zirconium-doped β-Ga₂O₃ (C2/m) at a doping level of 6.3×10²⁰ cm⁻³ (1.67% of the gallium sites), neutral dopant in a periodic supercell, site coordinated by 6 O, undoped r2SCAN lattice parameters, without SOC by TASK on r2SCAN geometries (remark: not checked against measurements) → ratio of free-electron concentration to dopant concentration 1
arsenic-doped Si₃Ge (P-4m2) containing 2.5×10²⁰ cm⁻³ of substitutional As_Si (0.694% of that sublattice), ordered alloy, periodic array of neutral dopants, site beside 2 Si and 2 Ge, at the undoped r2SCAN lattice, site symmetry mm2, no spin-orbit coupling by LAK on r2SCAN geometries (remark: not checked against measurements; another form is close in energy, and other methods may prefer it) → ratio of free-electron concentration to dopant concentration 1
heavily Si-doped ZnO (P6₃mc) at a doping level of 8.8×10²⁰ cm⁻³ (2.08% of Zn replaced), periodically repeated neutral dopants, lattice constants fixed at the undoped r2SCAN values, no SOC by r²SCAN (remark: not checked against measurements) → ratio of free-electron concentration to dopant concentration 2
β-Ga2O3 (C2/m) with Ta on 2.5% of the Ga sites (9.5×10²⁰ cm⁻³), periodic array of neutral dopants, site beside 6 O, at the undoped r2SCAN lattice, no spin-orbit coupling by LAK on r2SCAN geometries (remark: not checked against measurements; one dopant per cell can't show mixed charge states) → ratio of free-electron concentration to dopant concentration 1
tetragonal SnO₂ (P42/mnm) doped with 8.6×10²⁰ cm⁻³ W (3.12% of the Sn sites), periodically repeated neutral dopants, lattice constants fixed at the undoped r2SCAN values, no SOC by LAK on r2SCAN geometries (remark: not checked against measurements; one dopant per cell can't show mixed charge states) → ratio of free-electron concentration to dopant concentration 1
tetragonal SnO₂ (P42/mnm) with 6.25% of the Sn atoms replaced by Ta (1.7×10²¹ cm⁻³), periodically repeated neutral dopants, lattice constants fixed at the undoped r2SCAN values, no SOC by r²SCAN (remark: not checked against measurements; one dopant per cell can't show mixed charge states) → ratio of free-electron concentration to dopant concentration 1
hexagonal WS₂ (2H, P63/mmc) with 6.25% Br occupancy of the S site (2.3×10²¹ Br atoms/cm³), bulk layered compound, periodic impurities in the neutral charge state, lattice vectors from r2SCAN+rVV10 before doping, SOC off by r2SCAN on r2SCAN+rVV10 geometries (remark: not checked against measurements; one dopant per cell can't show mixed charge states) → ratio of free-electron concentration to dopant concentration 1
heavily doped Ge (Fd-3m) with Te substituting for 1.85% of the host atoms (8.1×10²⁰ cm⁻³), neutral dopants in a periodic supercell, undoped r2SCAN lattice parameters, without SOC, CBM taken at L by r²SCAN (remark: not checked against measurements) → ratio of free-electron concentration to dopant concentration 2
Ge (Fd-3m) with Te on 1.56% of the Ge sites (6.8×10²⁰ cm⁻³), periodic array of neutral dopants, at the undoped r2SCAN lattice, no spin-orbit coupling, conduction band edge taken at L by LAK on r2SCAN geometries (remark: not checked against measurements) → ratio of free-electron concentration to dopant concentration 2
Si-doped ZnO (P63mc, 6.25% of Zn sites substituted, 2.6×10²¹ cm⁻³), periodically repeated neutral dopants, lattice constants fixed at the undoped r2SCAN values, no SOC by LAK on r2SCAN geometries (remark: not checked against measurements) → ratio of free-electron concentration to dopant concentration 2
tetragonal SnO₂ (P42/mnm) with 2.08% of the O atoms replaced by H (1.1×10²¹ cm⁻³), periodically repeated neutral dopants, lattice constants fixed at the undoped r2SCAN values, no SOC by LAK on r2SCAN geometries (remark: not checked against measurements) → ratio of free-electron concentration to dopant concentration 1
heavily Te-doped GaN (P6₃mc) at a doping level of 6.1×10²⁰ cm⁻³ (1.39% of N replaced), periodically repeated neutral dopants, lattice constants fixed at the undoped r2SCAN values, no SOC by LAK on r2SCAN geometries (remark: not checked against measurements) → ratio of free-electron concentration to dopant concentration 1
hexagonal 2H-WS₂ (P63/mmc) with S sites 1.56% occupied by Cl (5.7×10²⁰ dopants/cm³), bulk layered compound, periodic impurities in the neutral charge state, lattice vectors from r2SCAN+rVV10 before doping, SOC off by r2SCAN on r2SCAN+rVV10 geometries (remark: not checked against measurements; one dopant per cell can't show mixed charge states) → ratio of free-electron concentration to dopant concentration 1
chlorine-doped β-Ga₂O₃ (C2/m) at a doping level of 9.5×10²⁰ cm⁻³ (1.67% of the oxygen sites), periodic array of neutral dopants, site beside 3 Ga (1 of them tetrahedral), at the undoped r2SCAN lattice, no spin-orbit coupling by HSE06 on r2SCAN geometries (remark: not checked against measurements) → ratio of free-electron concentration to dopant concentration 1, theoretical band gap of the pristine host 4.151 eV
4H-SiC (P63mc) with As on 1.56% of the Si sites (7.6×10²⁰ cm⁻³), periodic array of neutral dopants, site beside 4 C (quasi-cubic), at the undoped r2SCAN lattice, site symmetry 3m, no spin-orbit coupling by r²SCAN (remark: not checked against measurements; another form is close in energy, and other methods may prefer it) → ratio of free-electron concentration to dopant concentration 1
Fd-3m germanium host with antimony impurities at 3.12% occupancy of the Ge site (1.4×10²¹ cm⁻³), neutral dopants in a periodic supercell, undoped r2SCAN lattice parameters, without SOC, CBM taken at L by HSE06 on r2SCAN geometries (remark: not checked against measurements) → ratio of free-electron concentration to dopant concentration 1